formula & system & functional & remark & result \\
\hline
As dangling bond (backed by two Ga and one Al) with S in place of the As near the interface of Al2O3 on As-terminated GaAs(001) & depth 1.0 Å in GaAs from interface 2, between its lower As-terminated (001) face and Al$_2$O$_3$ & r²SCAN & one site in one model; one charge is only metastable; the carrier is trapped on other atoms nearby; the same calculation in HSE06 missed its lab check & energy of the +1/0 transition level relative to the valence-band edge of GaAs -0.11 eV \\
As vacancy near the interface of Al$_{0.25}$Ga$_{0.75}$As strained in-plane to the GaAs(001) lattice & distance into Al$_{0.25}$Ga$_{0.75}$As from interface 1: 2.1 Å, first coordination shell of 1 Al and 3 Ga & HSE06 & one site in one model; one charge is only metastable; this method missed its lab check & energy of the +3/+1 transition level relative to the valence-band edge of GaAs -0.13 eV; conduction band minimum of GaAs minus the (+3/+1) charge transition level 1.38 eV; energy of the +3/+1 transition level relative to the valence-band edge of Al$_{0.25}$Ga$_{0.75}$As 0.00 eV; conduction band minimum of Al$_{0.25}$Ga$_{0.75}$As minus the (+3/+1) charge transition level 1.57 eV; energy of the +2/+1 transition level relative to the valence-band edge of GaAs -0.30 eV; conduction band minimum of GaAs minus the (+2/+1) charge transition level 1.55 eV \\
H interstitial near where pseudomorphic In$_{0.5}$Ga$_{0.5}$P meets the (001) face of GaAs & 5.3 Å into In$_{0.5}$Ga$_{0.5}$P off interface 1, relaxed to 1 P bond(s) at charge +1 and to 1 Ga bond(s) at charge -1 & TASK & one site in one model; its depth differs with its charge; the same calculation in HSE06 missed its lab check & energy of the +1/-1 transition level relative to the valence-band edge of GaAs 0.79 eV \\